First-principles data

[Tersoff (force field)] cubic Si7C (space group P-43m), -0.8% (111) biaxial strain: volume = 16.8 Å³ per atom